compound	symmetry	case	theory	result
open-framework Si (Si24)	Cmcm	temperature: 300 K	DFT-r2SCAN	median speed (heat carriers along the worst direction) 3.3 km/s; median lifetime (heat carriers along the worst direction) 100 ps
FeS6Ta2	Cm	temperature: 600 K	r2SCAN+rVV10	cubic forces at classical thermal displacements percent of harmonic 19; four phonon percent of heat carrying phonons scattering 4; tunnelling percent of conductivity 1
Rb2NaVF6	R-3m	-	r2SCAN+U	highest phonon frequency 569 cm-1; highest longitudinal phonon frequency at gamma 569 cm-1; mean phonon frequency 225 cm-1; Debye temperature of the mean phonon frequency 431 K; widest phonon gap 64 cm-1; zero point energy 41.8 meV/atom
MgO6VY2	P2_1/c	-	r2SCAN+U	rms displacement along one axis at 298 K (Y) 0.068 Å; rms displacement along one axis at 298 K (Mg) 0.066 Å; rms displacement along one axis at 298 K (V) 0.059 Å; rms displacement along one axis at 298 K (O) 0.074 Å